Calculated properties

SiC (space group P63mc), interstitial C at the Si core of the Frank partial of vacancy type, 4H polytype, Burgers vector 1/4[0001], line along ⟨11-20⟩, fault plane (0001), lowest core structure found, one defect per 12.3 Å of line; r²SCAN (remark: this method missed its lab check in Si; may include the metastable core's own relaxation); binding energy to the dislocation (positive if they attract, Fermi level 0.57 eV above the valence band) 5.28 eV; binding energy to the dislocation (positive if they attract, Fermi level 1.74 eV above the valence band) 5.83 eV